Simulation summary

[MACE-MPA-0 (machine-learned potential)] Cu5Al4 (I4/mmm, tetragonal): atomic volume = 13.3 Å³ per atom
[DFT-r2SCAN] NbTa2Fe3 (P4/mmm, tetragonal): length of lattice vector a = 3.068 Å, c-axis length = 9.199 Å, ρ = 11.93 g/cm³, average nearest-neighbor distance = 2.650 Å
[r2SCAN+rVV10] TlInBiH (P3m1, trigonal): atomic volume = 26.0 Å³ per atom
[GLLB-SC] BaPb2Te3 (P-3m1), +1% biaxial strain in the (0001) plane: electron band mass = 0.22 m_0
[DFT (LDA)] Zn2PtO4 (Imma), Imma order with 46% unlike pairs: ΔH_f = -1.09 eV/atom
[SevenNet-0 (machine-learned potential)] RbLiCoSe2 (I-4m2) (remark: not the ground state): shear modulus (VRH average) = 10.65 GPa, E_Hill = 27.36 GPa, elastic constant C11 = 43.95 GPa, elastic constant C12 = 7.97 GPa, elastic constant C13 = 14.03 GPa, elastic constant C33 = 30.98 GPa
[DFT-PBEsol] CaSn2S3 (P-3m1, trigonal) (remark: without LO-TO splitting): top zone-centre optical mode = 255 cm⁻¹
[HSE06@PBE] InAl2As3 (Imm2, orthorhombic): calculated E_g (direct) = 1.793 eV
[MACE-MPA-0 (machine-learned potential)] Cd3SbI3 (Pm, monoclinic): bulk modulus B = 11 GPa
[DFT-r2SCAN] LaAgPb (P6_3mc, hexagonal): elastic constant C33 = 83.07 GPa, elastic constant C44 = 41.38 GPa, ν_VRH = 0.266, polycrystalline longitudinal sound velocity = 3.458 km s⁻¹, polycrystalline transverse sound velocity = 1.953 km s⁻¹, θ_D^el = 214.0 K
[DFT-r2SCAN] tetragonal Zn3P2, -2.4% uniaxial strain along [001]: length of lattice vector a = 8.097 Å, c-axis length = 11.04 Å, ρ = 4.736 g/cm³, average nearest-neighbor distance = 2.338 Å, minimum first-shell distance around P = 2.310 Å, longest P–X distance (X = first-shell neighbor) = 2.576 Å; vs experiment: unstrained Zn3P2 (P42/nmc): density 4.55 g/cm³ (288 to 298 K); unstrained Zn3P2 (tetragonal, P42/nmc): a = 8.1, c = 11.45 Å
[DFT-PBEsol] CaAgGa3 (I4mm): density of states N(E) averaged over approximately E_F ± 0.2 eV = 0.347 states/eV per atom